1. bare Pt(111), O atom (bonded to Mo, and to Pt of the surface) of intact adsorbed MoO2Cl2, coverage 0.94 per nm²: r2SCAN ΔSCF on r2SCAN+rVV10 geometries (remark: not checked against measurements; partly dissociated, with a bond stretched by over 18%) BE(O 1s) + Φ(adsorbate-free surface) − BE(O 1s, O bonded to Mo in MoO$_2$Cl$_2$ gas) -2.83 eV, O 1s BE shift, initial-state part (adsorbate-free surface WF added, reference: O bonded to Mo in gas-phase MoO$_2$Cl$_2$) 0.23 eV, electronic relaxation part of the work-function-corrected oxygen 1s XPS shift vs. O attached to Mo in MoO$_2$Cl$_2$ vapour (Φ of the adsorbate-free surface added) -3.06 eV